Simulation summary

We ran DFT (PBEsol) on the (11-20) surface of Ta2VC2 (R-3m) (6.1 Å film) and found that its density of states within about 0.2 eV of the Fermi energy is 0.768 states/eV per atom.